formula, space group, case, theory, remark, result
wurtzite GaN, P63mc, "Fe on Ga's site next to interstitial N, net spin 4 μB at charge +2 and 3 μB at charge +1", DD-r²SCAN, may be a broken-symmetry spin state; such values missed their lab check, full width at half maximum of the emission band at 0 K for electron capture at charge +2 0.49 eV
BiSbTe3, No. 10, "Sb-site Sn (Sn_Sb), ordered alloy", HSE06, this method missed its lab check, "maximum stable charge state, q_max 0.00 e; lowest stable charge state -1 e"
cubic Y2O3, Ia-3, "Hf on Y's site next to a vacancy of Y, charge -2, on the Y site with 6 O at 2.28 Å and the Y site with 6 O at 2.25 to 2.33 Å", r²SCAN, "such values missed their lab check, which had only other elements", "Y 3d ΔBE (initial state, defective minus perfect crystal, 2-atom average at 3.0 Å from the defect center) -0.57 eV; initial-state shift in Y 3d core-electron binding energy (ΔCEBE) from its perfect-crystal value, for a single atom 3.3 Å from the defect center -0.40 eV; Y 3d ΔBE (initial state, defective minus perfect crystal, 2-atom average at 4.6 Å from the defect center) -0.81 eV; initial-state shift in Y 3d core-electron binding energy (ΔCEBE) from its perfect-crystal value, for a single atom 5.2 Å from the defect center -0.80 eV"
"chlorinated rutile TiO2(110), with 2.6 terminal Cl and 2.6 bridging Cl per nm²", -, "C atom (bonded to 3 H and O) of intact adsorbed MeOH, coverage 0.87 per nm²", HSE06 ΔSCF on r²SCAN+rVV10 geometries, not checked against measurements, C 1s binding energy shift relative to C bonded to 3 H and O in gas-phase methanol 0.17 eV